Within r2SCAN, Sr$_{2}$CaHf$_{2}$Ta$_{2}$O$_{12}$ (P1) is found to have a bulk modulus of 165 GPa.
Y3Ge2C12 (P-3m1) (spin-orbit: if heavy) was studied in r2SCAN, where its phonon-limited resistivity at 300 K along the best direction equals 15.70 μΩ cm, its ratio of the highest to the lowest resistivity by direction equals 2.13, its phonon-limited resistivity at 77 K by Ziman's formula in r2SCAN, with any correction for spin-orbit coupling equals 2.71 μΩ cm, its rise of the phonon-limited resistivity with temperature at 300 K in r2SCAN, with any correction for spin-orbit coupling equals 0.434 % per K, its Drude lifetime of the electrons at 300 K in r2SCAN, with any correction for spin-orbit coupling equals 30.8 fs and its plasma energy in r2SCAN, with any correction for spin-orbit coupling equals 2.89 eV.
2H-AuAlO$_{2}$ was studied in r2SCAN, where its density equals 9.55 g/cm³, its energy above competing phases equals 15 meV/atom and its cohesive energy equals 5.26 eV/atom.
Within r2SCAN, HoScHg(210) (Pnma) is found to have a work function of 3.68 eV.
Within r2SCAN, In$_{2}$SnO$_{5}$ (Cmcm) is found to have a bulk modulus of 161 GPa.
Within HSE06 with spin-orbit coupling where it matters, Li$_{2}$HgSiO$_{4}$ (I$\bar{4}$2m) is found to have a mean electron mass of 0.38 electron masses.
ScHf2Ta3C6 (C2/m) was studied in r2SCAN, where its net moment equals 0.00 μB per atom.
Within HSE06, Sr18NiTi8O36 (C2/m) is found to have a theoretical band gap of 2.81 eV.
Within r2SCAN, L10 FeNi is found to have a density of 8.52 g/cm³, an energy above competing phases of -8 meV/atom, a cohesive energy of 4.76 eV/atom and a states at Fermi level of 0.61 per eV per atom. In the lab, FeNi (tetrataenite, P4/mmm) shows a density of 8.275 g/cm³ (calculated from cell).
Cu$_{2}$TiO$_{4}$ (I4$_{1}$/amd) (temperature: 300) was studied in Boltzmann equation in r2SCAN+U (remark: without scattering by spins), where its mean lattice thermal conductivity in r2SCAN+U at 300 K equals 13.4 W/(m K), its lattice thermal conductivity in its worst direction at 300 K by the Boltzmann equation in r2SCAN+U equals 4.21 W/(m K) and its ratio of the best direction's lattice thermal conductivity to the worst's at 300 K by the Boltzmann equation in r2SCAN+U equals 4.29.
Hf(CN$_{2}$)$_{2}$ (P2$_{1}$/c) was studied in r2SCAN+rVV10, where its bulk modulus equals 116 GPa.
La$_{2}$SnO$_{2}$S$_{2}$ (R$\bar{3}$m) was studied in r2SCAN, where its density equals 5.47 g/cm³, its energy above competing phases equals 49 meV/atom and its cohesive energy equals 5.81 eV/atom.
Within r2SCAN, MnGe$_{2}$O$_{6}$(310) (Pnnm) is found to have a surface energy of 1.14 J/m².
SrCdSn2O6 (R3) was studied in HSE06, where its theoretical least direct gap equals 3.43 eV, its theoretical band gap with spin-orbit coupling equals 3.32 eV, its density equals 6.43 g/cm³ and its energy above competing phases equals 26 meV/atom.
Within r2SCAN, MoP (P$\bar{6}$m2) is found to have a spin polarisation of the current, negative for the minority spin of 0.00 %, a lowest plasma frequency of any direction of 5.21 eV, a highest plasma frequency of any direction of 6.06 eV, a resistivity times mean free path of 11.4 10⁻¹⁶ Ω m², a resistivity times mean free path, along the best axis of 9.2 10⁻¹⁶ Ω m² and a resistivity times mean free path, along the worst axis of 12.9 10⁻¹⁶ Ω m².
Within r2SCAN, ThSiH$_{2}$ (P3m1) is found to have a volume of 14.9 Å³ per atom.
Within G₀W₀@r2SCAN, LiGa2F6 (P42/mnm) is found to have a narrowing of the bands at the Fermi level by G0W0 from r2SCAN of 0.00 %, an occupied bandwidth by G0W0 from r2SCAN of 2.06 eV and a quasiparticle weight Z at the Fermi level by G0W0 from r2SCAN of 0.57.
Within r2SCAN+rVV10, from the Fermi surface, In$_{5}$Bi$_{3}$ (I4/mcm) is found to have a mean plasma frequency of 4.13 eV.
half-Heusler HfCoBi(100) (nonmagnetic calculation) was studied in r2SCAN, where its surface energy equals 1.77 J/m².
Er3Ni2Sb3O14 (C2) was studied in r2SCAN+U, where its density equals 7.64 g/cm³ and its energy above competing phases equals 23 meV/atom.
CsAu$_{4}$Ga$_{4}$ (I4/m) was studied in r2SCAN, where its density equals 10.03 g/cm³, its energy above competing phases equals -10 meV/atom, its cohesive energy equals 3.18 eV/atom and its states at Fermi level equals 0.19 per eV per atom.
Tl4In8Sn3Te19 (C2) was studied in r2SCAN+rVV10, where its theoretical least direct gap equals 0.84 eV.
monoclinic NaSbS2 (C2/c) was studied in r2SCAN, where its energy of formation equals -0.81 eV per atom.
LiGe$_{3}$As$_{3}$ (C2/m) was studied in HSE06, where its theoretical band gap equals 1.65 eV.